Simulation summary

compound & space group & system & method & result & expt. \\
\hline
ordered PtSe₀.₇₅S₁.₂₅ & - & two-dimensional crystal & SevenNet-l3i5 (machine-learned potential) & formation energy -0.4 eV per atom & - \\
C15 TaV2 & Fd-3m & - & PBE & density of states within about 0.4 eV of the Fermi level 1.047 states/eV per atom & - \\
Cd2ZnS2Se & I-4m2 & - & PBE0@PBE & calculated smallest direct gap 2.745 eV & - \\
Zr5Al2C3 & C2/m & neutral B interstitial, 30-atom cell & PBEsol & largest shift of a host atom 0.224 Å & - \\
LiLaSb₂ & P4/nmm & Y_La, 1-in-8 replacement & PBEsol & lattice constant a 4.323 Å; lattice constant c 10.87 Å; mean distance from the doped site to its 12 nearest neighbours 3.366 Å; change in volume per atom -1.048 % & - \\
Na3OCl & Pm-3m & S substituting for Cl, 1 in 8 & r2SCAN & substitution energy 2.5 eV & - \\
CuPt-ordered InAs₀.₅Sb₀.₅ & R3m & (112̄0) slab, 4.5-Å-thick slab & RPBE & ionization energy 4.8 eV & - \\
Ag₂Cu₂Al & I4mm & (110) slab, 4.2-Å-thick slab & r2SCAN & density of states within about 0.2 eV of the Fermi level 0.456 states/eV per atom & - \\
Re₂AlB₂ & Cmmm & (110) slab, 5.8-Å-thick slab & LDA & mean distance to the nearest neighbour 2.027 Å; distance between the film's outermost nuclei 4.570 Å; shortest distance between two atoms 1.698 Å & - \\
1T-PdTe₂ & - & - & PBEsol & lattice constant a 4.040 Å; lattice constant c 5.064 Å; density 8.389 g/cm³; mean distance to the nearest neighbour 2.697 Å; shortest distance between two atoms 2.697 Å & a = 4.037, c = 5.132 Å (merenskyite), density = 8.29 g/cm³ (CdI2 type, polycrystal) \\
ZnGeN₂ & R3̄m & Li_Zn, 1-in-7 replacement & r2SCAN & lattice constant a 2.955 Å; lattice constant c 15.00 Å; mean distance from the doped site to its 6 nearest neighbours 2.243 Å; change in volume per atom -0.743 % & - \\
Ta₂Nb₂CN₃ & P3m1 & - & PET-OMat-S (machine-learned potential) & shear modulus (Hill average) 162.3 GPa; Young's modulus (Hill average) 416.7 GPa; highest zone-centre vibration of the computed cell 702.8 cm⁻¹ & - \\